Computed values

At the DFT-HSE06 level, the Be_Ga–Mn_Ga center in GaN (charge -1, spin 2, about Cs symmetry, nucleus: Ga with 4 N at 1.94 to 1.97 Å, 3.1 Å from the atom with the most spin, mean of 2 alike) shows a quadrupole coupling eQVzz/h of ⁶⁹Ga of 5.77 MHz, a field-gradient asymmetry η of 0.45, a net spin on the atom (in its Voronoi cell) of 0.008 electrons, a net s spin on the atom (in its PAW sphere) of 0.004 electrons, a net p spin on the atom (in its PAW sphere) of 0.006 electrons and a net d spin on the atom (in its PAW sphere) of -0.001 electrons.
According to r2SCAN on HSE06 geometries, C on O's site next to Ge on Ga's site in β-Ga2O3 (C2/m) (charge 0, spin 1/2, on the Ga site with 4 O at a mean 1.84 Å and the O site with 3 Ga at a mean 1.87 Å, about C1 symmetry, nucleus: Ga with 1 C at 1.93 Å and 5 O at 1.97 to 2.20 Å, 1.93 Å from the atom with the most spin) has a quadrupole coupling eQVzz/h of ⁶⁹Ga of -51.9 MHz and a net spin on the atom (in its Voronoi cell) of -0.001 electrons.